B migration by the interstitial mechanism in Mo2C (Pbcn) was studied in RPBE on rescaled r²SCAN geometries (remark: not checked against measurements), where its migration energy Em within the (010) plane excluding ZPE equals 2.43 eV and its diffusion barrier in the (010) plane with r2SCAN zero-point correction equals 2.42 eV.